Computed values

[r2SCAN on r2SCAN+rVV10 geometries] slab model of the monoclinic ZrO2 (001) surface (P21/c, free-standing, 6 cation layers), 2×1, bare, 1 Be for Zr and 1 O vacancy per cell (54 Å²), dopants in the cation layer just beneath the outermost one (remark: not checked against measurements): solution energy per Be, taking up wurtzite BeO and giving off monoclinic ZrO2 = 1.751 eV per Be, doping-induced shift of the dopant-side vacuum level relative to the far-side vacuum level = -0.04 eV